Computed values

When monoclinic Sr4Nb3SbO14 [Cm] is calculated with r2SCAN, the crystal density is 5.249 g/cm3, the nearest-neighbor distance averaged over all atoms is 2.030 Å, the lattice constant a is 27.24 Å, the unit cell dimension b is 3.962 Å, the lattice parameter c is 5.716 Å and the lattice angle β of the conventional cell is 90.08 degrees.
We ran r²SCAN-L on Ga substituting for Hg in Cd2Hg2SeTe3 [P-4m2] (1 in 8) (remark: doubtful: it includes the strain energy of another functional's geometry) and found that its substitution energy is -0.07 eV.
We ran r2SCAN on the (11-20) surface of Ru [R-3m] (4.0 Å film) and found that its N(E) within ~0.2 eV of EF is 1.416 states/eV per atom.
When orthorhombic HfPdAu2 [Pmmn] is calculated with PBEsol, the lowest optical-branch frequency at the BZ center (negative for an imaginary mode) is 63.19 cm⁻¹.
When orthorhombic Mg5VRh6 [Cmmm] is calculated with N12, the ΔHf is -0.45 eV atom⁻¹.
When monoclinic Na2ScSbS4 [P2/m] is calculated with PBEsol, the mean interatomic distance between sodium and its 6 nearest neighbouring atoms is 2.880 Å.
When Ag substituting for Ni (site 1 of 2) in CaNi4O8 [R-3m] (1 in 8) is calculated with HSE06, the total magnetic moment per cell is 3 μ_B and the maximum site-projected spin moment is 1.732 μ_B.
We ran r2SCAN on a neutral Ag monovacancy in monoclinic Ag2Ga2STe3 [C2] (32-atom host supercell) and found that its average outward breathing displacement of the defect's nearest neighbours is -0.167 Å and its max. displacement of host atoms is 0.239 Å.
We ran r2SCAN on a neutral Bi monovacancy in orthorhombic YGeBi [Cmcm] (30-atom host supercell, chemical potentials taken from the elemental phases) (remark: doubtful) and found that its defect formation enthalpy ΔHf is -0.72 eV.
We ran r²SCAN+D3(BJ) on the neutral Cl self-interstitial in rhombohedral ScHCl [R-3m] (24-atom host supercell) and found that its max. displacement of host atoms is 0.171 Å.
When monoclinic Bi2Sb2S3Te3 [P2/m] is calculated with r²SCAN+D3(BJ) (remark: doubtful: the gap is so narrow that the bands may be inverted), the effective mass of electrons is 0.14 m_0.
When a two-dimensional crystal of trigonal FePb2C6N6 [P-3] (layer number N = 1) is calculated with LDA+U (remark: doubtful), the electron affinity χ is 1.39 eV.